| crystal | symmetry | functional | remark | electron effective mass m* [m_0] |
|---|---|---|---|---|
| TlTeH | #2 | TASK | doubtful: the gap is so narrow that the bands may be inverted | 0.30 |
| Li2GaAlSe4 | #121 | r2SCAN+D4+SOC | - | 0.23 |
| GaAlBAs3 | #44 | r²SCAN | doubtful | 0.18 |
| LaNbS4 | #88 | TM | doubtful | 1.90 |
| K2NaLiCu4Se4 | #12 | GGA-PBEsol | doubtful: the gap is so narrow that the bands may be inverted | 0.05 |
| Ag2In2SSe3 | #5 | r²SCAN | - | 0.08 |
| K4IClBr2 | #82 | HLE16 | - | 0.59 |
| In6P3AsSb2 | P3m1 | HISS | - | 0.06 |
| Au2In2S3Se | C2 | rev-vdW-DF2 | - | 0.44 |
| MgPbTi2O6 | #25 | r²SCAN | doubtful | 1.01 |
| VInAsF6 | #143 | r²SCAN | - | 1.41 |
| SrAl2S4 | #97 | r²SCAN | - | 0.59 |
| MgZn2HgTe4 | Pm | vdW-DF2 | - | 0.06 |
| BeCd3STe3 | #156 | TASK | - | 0.20 |
| Sc2InAlN4 | Pm | LDA | - | 0.26 |
| BaSrAuSb | F-43m | LDA | - | 0.12 |
| MgCd3Se2Te2 | Amm2 | GLLB-SC | - | 0.12 |
| RbNa2BN2 | I4/mmm | GGA-PBEsol | - | 0.39 |
| NaPSe2 | #166 | GGA-PBEsol | - | 0.15 |
| Cs2KCl3 | #164 | GGA-PBEsol | - | 0.41 |
| Ga3AlAs3Sb | #38 | HSE | - | 0.10 |
| Tl2PbI2Cl2 | #8 | GGA-PBEsol | - | 0.66 |
| Na2CdCl2Br2 | #139 | GGA-PBEsol | - | 0.40 |
| Na2H4O2BrI | Pmm2 | GGA-PBEsol | - | 0.35 |